Simulation summary

| compound | case | theory | remark | Zr-91 spin-dipolar hyperfine constant A_dip (A∥ = A_iso + 2A_dip) [MHz] |
|---|---|---|---|---|
| monoclinic ZrO2 | lanthanum substituting for zirconium, charge +2, spin 3/2, about C1 symmetry, nucleus: Zr with 7 O at 2.01 to 2.35 Å, 6.66 Å from the atom with the most spin | DFT-HSE06 | a lower, rearranged state exists; the isotropic part lacks core polarization | -0.44 |